## TiSnS₄ (space group No. 7), ε_biax = +1.2% in the (001) plane
DFT (PBEsol) results
volume: 19.3 Å3/atom

## TaW₂N₃ (space group No. 187), ε_biax = +2% in the (0001) plane
r2SCAN+rVV10 results
volume: 10.6 Å3/atom